First-principles data

Formula	System	Functional	Remark	Result
loss of one N atom from adsorbed MoN(CO) to the Mo(110) surface, leaving Mo(CO)* and N*	-	rev-vdW-DF2	this method missed its lab check	intrinsic activation energy of the surface step, from the adsorbed reactant 0.63 eV
[Cu(SO4)(OH)(H2O)3]⁻ dissolved in water	square pyramidal, doublet, ligand bound by 1 sulfuryl O; ligand, in any protonation state: sulfate	B3LYP-D4/C-PCM with no outer waters	-	bond length from Cu to the ligand's sulfuryl O 2.016 Å; Cu–O(hydroxide) bond distance 1.888 angstrom; shortest Cu–OH2 bond length 2.029 angstrom; longest Cu–O(aqua) distance 2.377 angstrom
the gas-phase ion-pair formation e⁻ + Ga(NMe2) → Ga⁺ + NMe2⁻ + e⁻	-	CCSD(T)//ωB97X-D3(BJ)	not checked against measurements	thermochemical onset at 0 K 8.65 eV
polar orthorhombic (Pca21) Hf0.5Zr0.5O2 with La on 6.25% of the cation sites, Si on 3.12% of the cation sites and compensating vacancies on 1.56% of the O sites	stress-free, one quasi-random Zr15Hf14La2SiO63 cell, uniform polarization reversal with the polar and spacer layers swapping roles	GGA-PBEsol	the same calculation in r2SCAN+rVV10 missed its lab check; includes an atom's hop to another site; real films switch at far lower fields	intrinsic coercive field from the maximum slope of the switching path, forward 12.9 MV/cm; backward intrinsic coercive field (maximum-slope estimate from the switching path) 10.9 MV/cm
GaS(1L)/Ga2S3(1L) stack (polar Ga2S3, α-In2Se3 prototype)	1×1 on 1×1 supercell, polar layer strained to match, polarization pointing away from GaS, which sits on the sixfold-coordinated side	rev-vdW-DF2 with spin-orbit coupling	not checked against measurements	VBM energy difference ΔE_VBM (GaS minus polar layer) 0.560 eV; E_VBM(GaS) − E_vac(below the polar layer) -4.959 eV
amorphous In-Ga-Zn oxide (In:Ga:Zn = 1:3:2)	H atom (neighbours Ga at 1.63 Å (which has 3 O), Zn at 1.71 Å (3 O); nearest O at 2.50 and 2.77 Å; H at 2.27 Å) at an O vacancy holding two H (charge 0; as two H on metals; the missing O was bonded to 2 Ga and 1 Zn; nearest metals Ga at 1.9 Å, Ga at 2.0 Å, Zn at 2.2 Å, Ga at 3.1 Å and Ga at 3.2 Å)	LAK on r2SCAN geometries	such values missed their lab check, which had only other elements; a learned potential made the glass	²H quadrupole coupling C_Q (eQV_zz/h) 0.097 MHz; asymmetry η_Q of the quadrupole coupling tensor 0.11
InGaZnO4 in the amorphous phase	O atom (bonded to 2 In, 1 Ga and 1 Zn at 2.00 to 2.29 Å), undefected host, quenched structure no. 2	LAK on r2SCAN geometries	such values missed their lab check; a learned potential made the glass	nuclear quadrupole coupling constant C_Q of ¹⁷O 2.22 MHz
B3-type AlN with cation-site occupancies of 25% Zn and 12.5% V	fully relaxed, single Al30Zn12V6N48 SQS	r²SCAN	not checked against measurements	total energy relative to the wurtzite structure 35.4 meV per formula unit
bixbyite indium(III) oxide	Zr(In), In position of site symmetry C2, defect charge +1, defect density 1E20/cm³, 300 K, BTE-RTA, electron-phonon scattering not included	PBEsol (partly with r2SCAN force constants) + T-matrix and Boltzmann transport	the same calculation in r2SCAN missed its lab check on dopants that give free carriers; the defect's scattering is probably a little low	frequency below which phonons carry 50% of the heat 1.5 THz; phonon MFP at 50% thermal conductivity accumulation 130 nm
bare Cu(111)	band of the C-C stretch of CH bonded to two C (mixed with the bend of CH bonded to two C; the 3rd highest in wavenumber of 3 such; one mode per cell) at the reacting site after the step aniline → NHPh* + H* (aniline dissociates at a bond to H), 0.9 nm² cell	r2SCAN+rVV10	not checked against measurements; the product may have lower forms	surface-normal component of the infrared intensity per cell 0.0 km/mol
zinc-blende Si0.5Ge0.5	Va(Si)-H(i) complex, an ordered alloy, charge -1, spin 1, about C3v symmetry, nucleus: H with 1 Ge at 1.53 Å, part of the defect, 2.71 Å from the atom with the most spin	HSE	-	weakest principal component of the ¹H hyperfine interaction -0.15 MHz; ¹H A-tensor principal component of second-largest magnitude -1.27 MHz; ¹H A-tensor principal component of greatest magnitude -1.27 MHz
Br⁻ formation from gas-phase RhBr⁻ by Rh atom loss	-	ωB97M-V//ωB97X-D3(BJ)	not checked against measurements; a ground state's spin is unsure; an atom's spin-orbit lowering may be too small	fragmentation energy at 0 K 1.57 eV